Calculated properties

| compound | symmetry | functional | largest paramagnetic-state d-shell local moment at long times [μB] | largest instantaneous d-shell magnetic moment [μB] | mass enhancement m*/m |
|---|---|---|---|---|---|
| cobalt silicide (CoSi2) | I4/mcm | PBEsol+DMFT | 0.061 | 1.320 | 1.155 |